DFT results

formula & symmetry & system & theory & remark & result \\
\hline
Y7FeI12 & R-3 & Sc substituting for Y (6-fold site), 1 in 14 & r2SCAN meta-GGA & - & unit cell dimension a 15.58 Å; cell parameter along the c axis 10.69 Å; avg. dopant–NN distance (6 neighbors) 2.975 Å; change in cell volume per atom -1.085 % \\
RbICl$_{6}$ & C2/m & Br$_{\mathrm{Cl}}$ center (site 1 of 2), 1 in 24 & DFT (PBEsol) & doubtful: the cells may differ in a second way, such as a distortion that only some of them made, so their differences needn't come from the stated change & unit cell dimension a 9.814 Å; cell parameter along the b axis 8.242 Å; cell parameter along the c axis 8.021 Å; change in cell volume per atom 3.182 % \\
Ti3Ni & Imm2 & Al substituting for Ni, 11.1% Al & r2SCAN meta-GGA & - & unit cell dimension a 2.888 Å; cell parameter along the b axis 8.928 Å; cell parameter along the c axis 4.817 Å; avg. dopant–NN distance (6 neighbors) 2.647 Å; change in cell volume per atom 0.976 % \\
Pd$_{4}$Ni & R-3m & - & r2SCAN meta-GGA & - & unit cell dimension a 2.738 Å; cell parameter along the c axis 32.99 Å \\